At the rev-vdW-DF2 level, the SiH3Cl adsorbate on the Si termination of NbSi2(10-12) with an existing CH3O adlayer (7.8 CH3O nm⁻²) (cell cross-section 1.53 nm^2) (remark: the surface itself rearranges; an adsorbed state may be short-lived; it may split as it lands) shows an intra-adsorbate Si–H bond length of 1.49 angstrom and an intra-adsorbate Si–Cl bond length of 2.07 angstrom.